Calculated properties

trigonal VNbCO in P3m1, no. 156 was studied in DFT (PBEsol), where its mean density of states in a window of roughly ±0.2 eV centred on E_F equals 0.470 states/eV per atom, its average v_F equals 3.061 10⁵ m/s, its polycrystalline shear modulus in the Voigt-Reuss-Hill approximation equals 131.5 GPa, its polycrystalline Young's modulus (Hill) equals 339.1 GPa, its elastic stiffness constant C11 equals 496.9 GPa and its elastic stiffness constant C12 equals 149.0 GPa.